First-principles data

[hybrid DFT (HSE06)] Cd2Zn2TeSe3 (C2): calculated band gap = 1.73 eV
[DD-r2SCANH] B3 MgO: calculated band gap = 7.31 eV [measured: MgO (Fm-3m): band gap = 7.77 eV]
[DFT (r2SCAN)] Y4GeS3 (I4/mmm): calculated band gap = 0.00 eV
[hybrid DFT (HSE06)] Sr6N3ClF2 (P-3m1): calculated band gap = 2.65 eV
[DFT (r2SCAN)] barium neodymium aluminum oxide BaNdAl3O7 (Cmm2) (remark: 4f levels left out): calculated band gap = 4.99 eV
[hybrid DFT (HSE06)] Li2P2S6 (C2/m): calculated band gap = 2.83 eV
[hybrid DFT (HSE06)] erbium cadmium sulfide Er4CdS7 (Cm) (remark: 4f levels left out): calculated band gap = 1.92 eV
[an optimally tuned hybrid with spin-orbit coupling] Mg2CdZn2Se5 (Imm2): calculated band gap = 3.10 eV
[hybrid DFT (HSE06)] TaSBr (F-43m): calculated band gap = 0.81 eV
[hybrid DFT (HSE06)] radium yttrium indium oxide RaYInO4 (Pca21): calculated band gap = 3.41 eV
[hybrid DFT (HSE06)] praseodymium molybdenum nitride PrMoN2 (Pnma) (remark: 4f levels left out): calculated band gap = 0.00 eV
[hybrid DFT (HSE06)] chalcopyrite ZnSiP2: calculated band gap = 1.96 eV [measured: band gap = 2.13 eV (77 K, pseudodirect or indirect, weak, E perpendicular to c, possibly defect-related, absorption)]
[HSE06+D3] Y3CuSiS7 (P63): calculated band gap = 2.64 eV
[hybrid DFT (HSE06)] mercury gallium telluride Hg5Ga2Te8 (I-4m2): calculated band gap = 0.79 eV
[DFT (r2SCAN)] scandium rhodium silicide ScRhSi (Pnma), spin polarization neglected: calculated band gap = 0.00 eV
[DFT (r2SCAN)] strontium rhodium phosphide SrRh5P2 (Immm): calculated band gap = 0.00 eV